DFT results

Crystal; Space group; System; Theory; Result
3R-MoSe2; -; uniaxial strain ε = -3% along [11-20]; LDA; "strain-induced change in total energy 11.04 meV per atom; uniaxial normal stress (compression negative) -6.151 GPa"
In4GaP2Sb3; R3m, no. 160; (0001) biaxial strain, ε = +1%; LDA; "strain-induced change in total energy 1.998 meV per atom; average in-plane normal stress (+ tensile, − compressive) 1.099 GPa"